formula & space group & functional & result \\
\hline
tetragonal Zr4CN & #119 & DFT-PBEsol & ab-plane ρ × λ 14.81 10⁻¹⁶ Ω m²; c-axis resistivity–mean free path product 14.23 10⁻¹⁶ Ω m²; Poisson's ratio (Voigt–Reuss–Hill average) 0.251; longitudinal sound speed in the polycrystalline material 6.583 km/s; transverse elastic wave velocity in the polycrystal 3.794 km/s; θD from the mean sound velocity 493.1 K \\
BaPtGa2 & R-3m & DFT-r2SCAN & ab-plane ρ × λ 9.601 10⁻¹⁶ Ω m²; c-axis resistivity–mean free path product 27.53 10⁻¹⁶ Ω m² \\